DFT results

crystal	system	method	remark	core-level Zr 3d5/2 binding-energy shift (relative to the substrate's own line) [eV]
bare m-ZrO2(-111) surface	surface Zr atom (bonded to 6 O, and to N of the adsorbate; 0.9 Å below the adsorbate-free surface's top heavy atom; one of 2 alike) beside intact adsorbed SiH(NMe2)3, adsorption density 0.75 nm⁻²	HSE06 ΔSCF on r2SCAN+rVV10 geometries	its lab check passed, but had no case like this; less sure, as electrons probably drifted into a level that the hole pulls down; less sure for a transition metal in a compound	-0.23